Simulation summary

* Ir4Al, slab cut parallel to the (100) plane, t_film ≈ 9 Å, surface ∥ parent {310}_cubic, outermost Ir → Pt: LDA work function Φ 5.34 eV
* (10-10)-oriented Hf3Co2Zn3 surface (space group P-62m), d_slab = 17.4 Å: HSE06 work function Φ 3.82 eV
* SrAg2GeSi (space group I4mm), (100) surface, 4.4 Å film: r²SCAN work function Φ 3.29 eV
* (110)-oriented Mn2FeAl3 surface (space group P4/mmm), d_slab = 8.0 Å: HSE06 (remark: doubtful) work function Φ 4.67 eV